Simulation summary

the aqueous half-reaction [Co(H2PO4)(H2O)5]²⁺ + e⁻ ⇌ [Co(H2PO4)(H2O)5]⁺, ligand, in any protonation state: phosphate by r2SCAN-D4/SMD//B3LYP-D4 with no outer waters and a literature proton hydration energy (remark: the same calculation in ωB97M-V/SMD missed its lab check; the method's mean absolute error on like measurements is 0.26 V) -> standard reduction potential vs. SHE 1.60 V
free-standing (111) slab of monoclinic (P21/c) Hf0.5Zr0.5O2 with 5 cation layers, alternately stacked hafnium and zirconium planes, uncoated by r2SCAN+rVV10 (remark: not checked against measurements; the k-mesh can miss a band edge) -> VBM depth below the mean vacuum level of the two faces 7.12 eV, depth of the conduction band minimum below the vacuum level, averaged over both faces 2.87 eV, theoretical energy gap (counting any surface states) 4.3 eV
gas-phase reaction CoHI → Co + HI by r2SCAN-D4//PBE0-D3(BJ) (remark: not checked against measurements; spin-orbit coupling is treated only roughly) -> 298 K reaction enthalpy 231.7 kJ/mol
amorphous InGaZnO4, O atom (bonded to 2 In, 1 Ga and 1 Zn; 3.54 Å from the defect) at an O vacancy holding one H (charge -1; as H on metal; the missing O was bonded to 1 In, 1 Ga and 1 Zn; nearest metals In at 1.8 Å, Zn at 1.9 Å, Ga at 2.1 Å, In at 2.7 Å and In at 3.5 Å) by LAK on r2SCAN geometries (remark: such values missed their lab check; a learned potential made the glass; it may ionize in a larger cell; metals trap two of the electrons, and in HSE06 such forms are almost never as stable as charge +1) -> ¹⁷O C_Q -2.13 MHz